Simulation summary

Task: estimate the HSE06-D3(BJ)//r2SCAN+rVV10 result for the reaction SiH3CH3(g) → SiH2CH3* + H* (dissociative adsorption) at two bonded surface atoms (bare Si and bare Si) on otherwise H-terminated Si(110) (cell cross-section 1.25 nm² parallel to the surface) (remark: r2SCAN+rVV10 missed its lab check on barriers).
Answer: Ea from the adsorbed state 0.37 eV, ETS relative to separated reactants -0.24 eV, barrier for the reverse reaction 2.26 eV and maximum uphill energy along the reaction pathway, from any state to any later one 0.37 eV